First-principles data

compound; space group; system; method; remark; result
magnesium and hafnium co-doped zinc blende Al0.67Sc0.33N, 8.33 at.% Mg and 8.33 at.% Hf on the cation sublattice; -; stress-free, one quasi-random Al24Sc16Hf4Mg4N48 cell; HSE06 on r²SCAN+rVV10 geometries; not checked against measurements; energy relative to the wurtzite phase 141.7 meV per formula unit
Si(100)-(2×1) with the dangling bond of every dimer atom saturated by one Cl; -; "O atom (in C3H6O2; bonded to C, and to Si of the surface) of reacted EtCOOH (inserted into a surface Si-Si bond), coverage 0.85 per nm²"; r²SCAN ΔSCF on r²SCAN+rVV10 geometries; other products may be lower; core-level O 1s binding energy (from the vacuum level of the adsorbate-free surface, calibrated to one measured line) 537.20 eV
4H-CSi; -; Vac(C)–Vac(C) center, on the hexagonal site of C and the quasi-cubic site of C, net spin 0 μB at charge +2 and 1 μB at charge +1; HISS; such barriers missed their lab check, and real ones can be far lower; "Marcus capture barrier (electron capture at charge +2) 0.90 eV; classical capture barrier from the configuration-coordinate curves (hole capture at charge +1) 0.59 eV; Marcus capture barrier (hole capture at charge +1) 0.41 eV"
substitutional Cl on the O site in amorphous In-Ga-O (In:Ga = 2:1); -; at an O site originally bonded to Ga at 1.85 Å, In at 2.07 Å, In at 2.11 Å, Fermi level at the conduction band minimum, against ½Cl2 and ½O2; r2SCAN meta-GGA; "a learned potential made the glass; not checked against measurements; one site in one model; may include the glass's own relaxation; in a larger cell the conduction band may take its electrons"; formation energy (charge -1) 5.27 eV
free-standing ZrO2 slab (parent phase: tetragonal P42/nmc, orientation: (112), cation layers: 8); -; indexed on a 3.6 × 3.6 × 5.2 Å cell, with 2 H2O taken up on each face per 37 Å² cell; one-shot HSE06 on r²SCAN+rVV10 orbitals and geometries; "not checked against measurements; it may have no barrier to the lower form; sensitive to the arrangement of H; only metastable"; change in ionisation energy from the bare film (from the bulk band edge, mean of both faces) 0.72 eV
Mo(HN(CH3)2)(N(CH3)2)3(NH) adsorbed on Mo/N-terminated β-Mo2N(001); -; -; RPBE//rev-vdW-DF2; the same calculation in rev-vdW-DF2 missed its lab check; formation energy (against Mo(s), CH4(g), NH3(g) and H2(g)) 9.64 eV
aqueous oxidation of the Ge-Ge bond of GeH3-GeH3 (a cluster model of germanium) by H2O2; -; 3 further explicit waters, etchant at 1 mol/L, one-step oxidation; PBE0-D3(BJ)/SMD//B3LYP-D4; this method missed its lab check; "Gibbs energy of the reactant complex relative to the separated reactants (25 °C) 28.6 kJ/mol; Gibbs energy of the transition state relative to the separated reactants (2 Ge-O bonds form, Ge-Ge breaks, O-O breaks and 4 H transfers, 25 °C) 156.2 kJ/mol; Gibbs energy of the product complex relative to the separated reactants (25 °C) -316.7 kJ/mol"
a-In–Ga–Zn–O with cation ratio In:Ga:Zn = 4:1:1; -; "O atom (bonded to 2 In, 1 Ga and 1 Zn; 3.04 Å from the defect) at an O vacancy holding one H (charge -1; as H on metal; the missing O was bonded to 2 In, 1 Ga and 1 Zn; nearest metals Zn at 1.8 Å, In at 1.8 Å, Zn at 2.5 Å, In at 2.7 Å and In at 3.5 Å)"; HSE06 on r²SCAN geometries; "such values missed their lab check; a learned potential made the glass; it may ionize in a larger cell; metals trap two of the electrons, and in HSE06 such forms are almost never as stable as charge +1"; quadrupole coupling C_Q of ¹⁷O 2.29 MHz
surface reaction TiF4* + H* → TiF3* + HF* on the Si-terminated (111) surface of C54 TiSi2; -; -; r²SCAN+rVV10//rev-vdW-DF2; this method puts whole depositions too far uphill; reaction energy (each species adsorbed separately) 1.05 eV
bare non-crystalline InGaZnO4; -; "surface Zn atom (bonded to 3 O, and to C of the adsorbate; 1.7 Å below the adsorbate-free surface's top heavy atom) beside reacted AlMe3 (split into C2H6Al (on O and Zn) and CH3 (on In)), coverage 0.86 per nm²"; r²SCAN ΔSCF on r²SCAN+rVV10 geometries; "its lab check passed, but had no case like this; one small patch, and a learned potential made the glass; other products may be lower"; "core-level Zn 2p3/2 binding-energy shift (relative to the substrate's own line) 0.85 eV; initial-state part of the Zn 2p3/2 shift (relative to the substrate's own line) 0.80 eV; final-state (screening) part of the Zn 2p3/2 shift (relative to the substrate's own line) 0.05 eV"
transition state of the gas-phase abstraction Ru(PhEt)(chd) + OH → Ru(cyclo[C(CH2CH2)CHCHCHCHCH])(chd) + H2O; -; "doublet path; PhEt: ethylbenzene, chd: 1,3-cyclohexadiene"; ωB97X-D3(BJ); -; "C-H distance (breaking bond) 1.22 Å; C-H Mayer bond order (breaking bond) 0.68; O-H distance (forming bond) 1.31 Å; O-H Mayer bond order (forming bond) 0.39"
a free-standing (100) film of 6 cation layers cut from antipolar orthorhombic (Pbca) HfO2; -; indexed on a 10.0 × 5.2 × 5.0 Å cell, with 2 NH3 taken up on each face per 26 Å² cell; r²SCAN+rVV10; not checked against measurements; "change from the bulk in the spacing between cation layers 1 and 2 (counted from the surface, mean of both faces) -0.6 %; change from the bulk in the spacing between cation layers 2 and 3 (counted from the surface, mean of both faces) 0.0 %; change from the bulk in the spacing between cation layers 3 and 4 (counted from the surface, mean of both faces) -0.1 %"
α-Ga2O3; #167; vacant O lattice site, neutral, 1e20 defects/cm³; r²SCAN + T-matrix and Boltzmann transport; "this method missed its lab check; the change in the bonds probably reaches beyond the atoms calculated; a lower structure may have been missed; this charge state may not be the stable one"; "mean phonon-defect scattering rate (1.5 THz) 100 ns⁻¹; mean phonon-defect scattering rate (2 THz) 6.2 ns⁻¹; mean phonon-defect scattering rate (3 THz) 30 ns⁻¹; mean phonon-defect scattering rate (4 THz) 60 ns⁻¹; mean phonon-defect scattering rate (6 THz) 80 ns⁻¹; mean phonon-defect scattering rate (8 THz) 92 ns⁻¹"
β-Si3N4(0001) (NH2: 6.0 nm⁻², NH: 6.0 nm⁻²); -; band of the antisymmetric N-H stretch of weakly hydrogen-bonded NH2 bonded to Si (7 modes per cell) at the reacting site before the step N-H* + MoF6 → N-MoF5* + HF, 1.5 nm² cell; r²SCAN+rVV10; "such values missed their lab check in r2SCAN+rVV10; rough for a hydrogen-bonded group"; anharmonic wavenumber (Morse estimate) 3442 cm-1
clean IrO2(110) slab; -; "etch step *Ir + *OH + HCl(g) → *Ir-Cl + H2O(g) (HCl turning OH into H2O; once the site has reacted with 1 HCl), 1.20 nm² cell"; r²SCAN+rVV10; "not checked against measurements; a better way to the gas may need less"; desorption energy of the gaseous product 2.72 eV
a-SiO2 with an OH site density of 4.1 sites/nm²; -; (cyclopentadienyl)indium adsorbed, 1.45 nm² cell; r²SCAN+rVV10; "one patch of a glass that a learned potential made; the reference surface relaxed to a lower form; the slab has a lower form"; "shortest distance from the molecule's C to the surface's H 2.05 Å; net Bader charge of the adsorbed molecule 0.09 e"
gas-phase silylation reaction AlH(CH3)2 + Si2H6 → AlH(SiH3)(CH3) + SiH3CH3; -; -; PBE0-D3(BJ)//ωB97X-D3(BJ); not checked against measurements; activation enthalpy at 298 K (from separated reactants, singlet path) 106.9 kJ/mol
gaseous MnBr(CO)5; -; name: bromopentacarbonylmanganese; ωB97X-D3(BJ); -; largest C-Mn-C angle 171 degrees
Cr–La pair (neutral atoms, isolated); -; lowest electronic state found, the interaction energy over the bare nuclei's repulsion; scalar-relativistic r²SCAN; not checked against measurements; "screening function (0.3 Å apart) 0.128; screening function (0.35 Å apart) 0.101; screening function (0.4 Å apart) 0.0807; screening function (0.45 Å apart) 0.0649; screening function (0.5 Å apart) 0.0516; screening function (0.6 Å apart) 0.0332"
Au on Ta's site in amorphous Ta4N5; -; mean over sites; r2SCAN meta-GGA; a learned potential made the glass; "Bader charge of Au -0.22 e; Bader volume of Au 20.7 Å³; magnetic moment of Au 0.0 μB; distance from Au to its nearest atom 2.13 Å"
rutile TiO2 with 2 Sb for Ti and 2 N for O in 8 formula units; -; lowest arrangement found, stress-free, space group Imm2, the ideal rutile cell's axes a ≤ b; DFT-LDA; the same calculation in PBEsol on the r2SCAN+rVV10 structure missed its lab check; "optical permittivity along a 7.03; optical permittivity along b 7.03; optical permittivity along c 8.24"
Ba–Os pair (neutral atoms, isolated); -; lowest electronic state found, spin-unrestricted; scalar-relativistic PBE0; unlike r2SCAN's; net number of unpaired spins (0.8 Å apart) 2
(110) surface of molybdenum with a 2×1 superstructure of oxygen in threefold hollows at half-monolayer coverage; -; "C atom (in C2F3O2; bonded to 2 O and C) of reacted CF3COOH (split into C2F3O2 (on Mo) and H (on Mo)), coverage 0.89 per nm²"; PBEsol ΔSCF on r²SCAN+rVV10 geometries; "its lab check passed, but had no case like this; other products may be lower"; core-level C 1s binding energy (from the Fermi level, calibrated to one measured line) 287.35 eV
sigma-5 (210)[001] symmetric tilt grain boundary in fcc Ir with S impurity; -; one solute atom per 0.83 nm²; r2SCAN meta-GGA; "only its sign was checked against measurements; the fracture surfaces are metastable"; "Rice-Wang change in the work of separation per solute atom (negative if embrittling) (solute at its most stable site on either fracture surface) -3.58 eV; change in the work of separation per area (solute at its most stable site on either fracture surface) -0.69 J/m²"
MoSi2; #139; brittle cleavage parallel to the (001) crystallographic plane, C11b structure; r2SCAN meta-GGA; "this method missed its lab check; leaves out plastic flow and lattice trapping"; "Griffith mode-I fracture toughness (lowest over the crack front's directions) 1.57 MPa m^0.5; Griffith mode-I fracture toughness (highest over the crack front's directions) 1.58 MPa m^0.5"
RhCl(PF3)2* on C2H5-precovered Rh(111), 5.1 C2H5 nm⁻²; -; 1.57 nm² cell; r²SCAN+rVV10//rev-vdW-DF2; "the same calculation in rev-vdW-DF2 missed its lab check on clean surfaces; it may split as it lands; the slab's lower magnetic state isn't used"; change in adsorption energy from the clean surface (positive if weaker) 1.63 eV
an interstitial O2 molecule in amorphous In-Ga-Zn oxide (In:Ga:Zn = 3:1:2); -; mean over sites beside voids, Fermi level at the conduction band minimum, against O2 gas; HISS; "a learned potential made the glass; not checked against measurements, and a related check on crystals missed; without dispersion"; "formation energy (charge 0) 1.25 eV; formation energy (charge -1) 0.14 eV; formation energy (charge -2) -0.63 eV"
amorphous MoO3 with 4.1 OH per nm² (a model of molybdenum's native oxide), carrying the product of O-H* + MoO2Cl2 → O-MoO2Cl* + HCl; -; reaction MoO2Cl* + H2 → MoHOCl(OH)*, 1.46 nm² cell; optB88-vdW//r²SCAN+rVV10; "not checked against measurements; one patch of a glass that a learned potential made; the precursor's own reaction is doubtful"; "activation barrier (from the adsorbed state) 1.57 eV; transition-state energy (relative to the separated reactants) 1.50 eV; reaction energy (from the separated reactants to the adsorbed products) 0.27 eV"
gas-phase DEA pathway of InCl2(OSiH3) with InCl2⁻ as the ionic fragment and SiH3O as the neutral fragment; -; -; ωB97M-V//ωB97X-D3(BJ); not checked against measurements; thermochemical threshold energy at 0 K 0.34 eV
HF adsorbed on a free monolayer of MoS2, with one top S in 16 missing; -; coverage 0.72 per nm², intact; ωB97M-V//r²SCAN+rVV10; not checked against measurements; adsorption energy (negative if bound) -0.25 eV
CoSi2(111) (bare, Si-Co-Si termination); -; "I atom (bonded to Co and Si of the surface; one of 2 alike) of reacted SiH2I2 (split into SiH2 (on Co and Si) and 2 × I (on Co and Si)), coverage 0.91 per nm²"; RPBE ΔSCF on r²SCAN+rVV10 geometries; "its lab check passed, but had no case like this; other products may be lower"; core-level I 3d5/2 binding energy (from the Fermi level, calibrated to one measured line) 619.46 eV
gas-phase dissociative electron attachment e⁻ + Ir(thd) → Ir⁻ + thd; -; thd: 2,2,6,6-tetramethyl-3,5-heptanedionato; r²SCAN-D4//ωB97X-D3(BJ); not checked against measurements; thermochemical threshold energy at 0 K 1.93 eV